optB88-vdW run on NbSe₂, two-dimensional (2D) nanosheet, uniaxially strained in-plane by +1.5%, normal to a shortest lattice vector finished: work function = 5.7 eV